Relaxed structures from a DFT study of a free-standing (110) film of 6 cation layers cut from tetragonal (P42/nmc) Hf0.5Zr0.5O2; indexed on a 3.6 × 3.6 × 5.2 Å cell, Hf and Zr in alternate planes, with 2 × (O replaced by NH) on each face per 26 Å² cell

They can include metastable forms, forms that only their symmetry keeps from distorting, and reference structures, such as a clean host or a free molecule. Many lattices were held, and may come from another functional. Learned potentials proposed many of the starting structures, and made any amorphous part.

A film (4 H, 6 Hf, 4 N, 20 O and 6 Zr atoms), relaxed in r2SCAN+rVV10:
40
Lattice="5.0625 0 0 0 5.1806 0 0 0 31" pbc="T T F"
H 1.537 2.521 6.986
H 0.288 1.551 7.368
N 0.982 2.188 7.777
O 3.769 5.127 7.81
Hf 4.853 3.833 8.831
Zr 2.462 0.881 9.126
O 3.631 2.497 9.551
N 1.294 4.579 9.929
O 3.812 4.95 10.435
O 1.492 1.864 10.794
Hf 2.694 3.43 11.343
Zr 0.247 0.535 11.705
O 4.033 2.128 12.172
O 1.275 4.115 12.7
O 3.784 4.527 13.011
O 1.046 1.379 13.496
Hf 4.852 2.966 13.955
Zr 2.337 0.068 14.38
O 3.574 1.671 14.84
O 1.257 3.653 15.332
O 3.814 4.078 15.639
O 1.514 0.908 16.17
Hf 2.73 2.518 16.601
Zr 0.206 4.802 17.03
O 3.997 1.207 17.507
O 1.269 3.203 17.964
O 3.776 3.617 18.267
O 0.995 0.447 18.846
Hf 4.815 2.058 19.275
Zr 2.372 4.33 19.643
O 3.574 0.732 20.191
O 1.258 2.772 20.541
N 3.795 3.184 21.042
O 1.45 0.064 21.477
Hf 2.59 1.702 21.823
Zr 0.194 3.931 22.196
N 4.033 0.498 23.195
O 1.329 2.622 23.168
H 4.764 1.118 23.565
H 3.492 0.212 24.014

A film (4 H, 6 Hf, 4 N, 20 O and 6 Zr atoms), relaxed in r2SCAN+rVV10:
40
Lattice="5.0625 0 0 0 5.1806 0 0 0 31" pbc="T T F"
H 0.874 4.045 6.987
H 1.973 2.923 7.372
N 1.343 3.618 7.788
O 3.743 1.314 7.959
Zr 2.681 5.172 8.997
Hf 4.949 2.429 9.182
O 1.05 0.845 9.682
N 3.766 3.844 10.03
O 3.759 1.273 10.635
O 1.186 3.455 10.569
Zr 0.106 4.99 11.429
Hf 2.698 2.705 11.724
O 1.413 1.162 12.316
O 3.775 4.17 12.749
O 1.242 3.897 13.094
O 3.754 1.659 13.322
Zr 2.323 0.291 14.043
Hf 4.861 3.018 14.361
O 1.377 1.837 15.016
O 3.59 4.352 15.334
O 1.059 4.352 15.662
O 3.909 1.838 15.982
Hf 2.33 3.019 16.636
Zr 4.856 0.292 16.954
O 1.224 1.661 17.676
O 3.773 3.9 17.902
O 1.244 4.172 18.248
O 3.944 1.165 18.68
Hf 0.167 2.708 19.273
Zr 2.636 4.994 19.568
O 1.228 1.278 20.363
O 3.716 3.459 20.426
N 1.233 3.849 20.968
O 3.582 0.85 21.315
Hf 2.419 2.434 21.815
Zr 0.15 5.178 22.001
O 1.214 1.32 23.039
N 3.877 3.621 23.208
H 4.51 2.924 23.617
H 3.411 4.043 24.013
